PH3 adsorbed on Mo(110), with half a layer of O in threefold hollows (2×1), coverage 0.89 per nm², intact / rev-vdW-DF2 / shortest bond from adsorbate P to surface Mo 2.51 Å